{"compound": "amorphous SiO2 with 4.1 OH per nm²", "system": "band of the bend of OH bonded to Si (mixed with the Si-O stretch of OH bonded to Si; 3 modes per cell) at the reacting site after the step O-H* + O-HfBr3* → (O)2HfBr2* + HBr (earlier: HfBr4 binds at O-H and loses Br as HBr), 1.5 nm² cell", "method": "rev-vdW-DF2", "remark": "not checked against measurements; one small patch, and a learned potential made the glass; the product may have lower forms; less sure, as it couples to atoms that were held", "infrared intensity (per cell, field normal to the surface) [km/mol]": 82}
{"compound": "amorphous HfO2 with 6.7 OH/nm²", "system": "band of the bend of OH bonded to Hf (one mode per cell) at the reacting site before the step O-H* + HfCl4 → O-HfCl3* + HCl, computational cell 1.2 nm² in area", "method": "r²SCAN+rVV10", "remark": "not checked against measurements; one small patch, and a learned potential made the glass", "infrared intensity (per cell, field normal to the surface) [km/mol]": 12}
{"compound": "amorphous InGaZnO4 with 6.9 OH/nm²", "system": "band of the Al-O stretch of OH bonded to Al and In (mixed with the Al-O stretch of OH bonded to Al and Zn; one mode per cell) at the reacting site after the step O-AlCl2* + H2O → O-AlCl(OH)* + HCl (earlier: AlCl3 monomer binds at O-H and loses Cl as HCl), computational cell 1.2 nm² in area", "method": "rev-vdW-DF2", "remark": "not checked against measurements; one small patch, and a learned potential made the glass; the product may have lower forms", "infrared intensity (per cell, field normal to the surface) [km/mol]": 1.4}
{"compound": "β-Si3N4(10-10) with surface densities of 4.5 nm⁻² for NH2 and 4.5 nm⁻² for NH", "system": "band of the symmetric N-H stretch of NH2 bonded to Si (one mode per cell) at the reacting site after the step N-H* + Hf(NMe2)4 → N-Hf(NMe2)3* + HNMe2, computational cell 1.3 nm² in area", "method": "PBEsol", "remark": "not checked against measurements; the product may have lower forms; rough, from few k-points", "infrared intensity (per cell, summed over both in-plane directions) [km/mol]": 27}
{"compound": "Ru(0001), with a quarter layer of O in hcp hollows (2×2)", "system": "band of the rock of CH3 bonded to Ru (the lower in wavenumber of 2 such; one mode per cell) at the reacting site after the step InMe3 → InMe2* + Me*, 1.0 nm² cell", "method": "PBEsol", "remark": "not checked against measurements; another conformer than in r2SCAN+rVV10; the product may have lower forms", "infrared intensity (per cell, field normal to the surface) [km/mol]": 3.7}